WC gives Cs2PdBi2 in Cmcm (remark: doubtful: it includes the strain energy of another functional's geometry) an enthalpy of formation of -0.39 eV per atom.